DFT results

Task: estimate the PET-MAD-S 1.6 (machine-learned potential) result for CaIn4Sb2 (C2/m).
Answer: ΔEf -0.24 eV atom⁻¹

Q: What does TM give for cubic Cu₂YMg (Fm3̄m) (at the lattice parameters of MgYAu₂)?
A: The computed bandgap energy is 0.00 eV.

Task: estimate the DFT-PBEsol result for CaTl2I4 (C2/m) (-3.6% uniaxial strain along [010], other dimensions held).
Answer: mean nearest-neighbour distance 3.138 Å and distance from iodine to the closest atom in its first coordination shell 3.063 Å

Q: What does MS1 give for orthorhombic Zn₃CdS₄ (Amm2) ((001) biaxial strain, ε = +1.6%)?
A: The atomic volume is 21.5 Å^3/atom.

Q: What does HSEsol give for Cd4Co (I4/m)?
A: The average DOS within approximately ±0.2 eV of the Fermi level is 0.245 states/eV per atom.

Task: estimate the DFT-HSE06 result for cubic AgCaSrAs (F4̄3m).
Answer: computed bandgap energy 0.17 eV

Task: estimate the PET-OMat-S (machine-learned potential) result for rhombohedral Al₃PdZr₂ (R3̄m).
Answer: bulk modulus K 120 GPa

Task: estimate the DFT-PBEsol result for tetragonal CdCu₂I₄ (I4̄2m) (remark: doubtful).
Answer: static k value 7.5